crystal & method & remark & calculated dielectric film band gap (E$_{g}$) [eV] \\
\hline
amorphous Zr0.9Hf0.1O2 on SiGe & dielectric-dependent PBE0 & a learned potential made the glass; this method failed its lab check & 5.576 \\